We ran LDA on Cd₂MgS₃ (P3m1, No. 156) (biaxial ε∥ = +3.6%, (0001) plane) and found that its harmonic mean of the directional hole effective masses is 0.396 mₑ.
When AgSrSi₃ (I4mm, No. 107) is calculated with PBEsol, the basal-plane ρe-ph at room temperature is 14.40 μΩ-cm, the ρc (phonon-limited, 300 K) is 68.10 μΩ-cm, the dimensionless electron–phonon coupling λel-ph is 0.452 and the 300 K electron mean free path is 9.627 nm.
When B1 strontium monosulfide is calculated with PBEsol, the ν_VRH is 0.233, the longitudinal sound speed in the polycrystalline material is 5.168 km s⁻¹, the polycrystalline transverse sound velocity is 3.050 km s⁻¹ and the θD^el is 336.6 K.
When α-ThSi2-type LaGe2 (I41/amd) (+1.5% uniaxial strain along [001], other dimensions held) is calculated with r²SCAN (remark: without LO-TO splitting), the highest optical phonon frequency at Γ is 196 1/cm.
When In₂Ti₆O (P4/mmm, No. 123) is calculated with MACE-MPA-0 (machine-learned potential), the V/N is 16 A^3/atom.
We ran HSEsol on LuWO4 (P2/c) (remark: doubtful: the run may have ended in a false, metastable or unconverged electronic or spin state) and found that its calculated energy gap is 0.0 eV.
We ran r²SCAN on SrCaAu2Zn (Imm2) and found that its lattice constant a is 4.247 Å, its cell parameter along the b axis is 6.372 Å, its c is 9.055 Å, its D_calc is 7.956 g/cm³, its mean distance to the closest neighbouring atom is 2.885 Å and its minimum first-shell distance around Sr is 3.162 Å.
When ordered BeCd₀.₅Zn₀.₅Te₂ (I4̄, No. 82) is calculated with PBEsol (remark: doubtful), the effective mass of electrons is 0.34 mₑ.
We ran LAK on CuRhTi₄ (P4/mmm, No. 123) and found that its density of states within about 0.2 eV of the Fermi energy is 0.500 states/eV per atom.
When K2RhO2F (P-3m1) is calculated with PBEsol, the formation enthalpy is -1.6 eV atom⁻¹.
We ran HSE06 on Mg₃SSeTe (Cm, No. 8) and found that its calculated energy gap is 2.8 eV.
When gadolinium disilicate (C2/m, No. 12) is calculated with PBEsol, the θD^el is 436.3 K.
When TiMoC2 (R3m) is calculated with LDA, the density of states within about 0.2 eV of the Fermi energy is 0.059 states/eV per atom.
When Ge₂W (I4/mmm, No. 139) is calculated with TM (remark: doubtful: the cell isn't fully relaxed), the density of states within about 0.2 eV of the Fermi energy is 0.258 states/eV per atom and the avg. Fermi velocity vF is 4.649 10⁵ m/s.
When GaIn₂Ag (Cm, No. 8) is calculated with PBEsol (remark: without LO-TO splitting), the highest optical phonon frequency at Γ is 173 1/cm.
When Ta3W2Mo (Cmm2) is calculated with PBEsol (remark: without LO-TO splitting), the highest optical phonon frequency at Γ is 214 1/cm.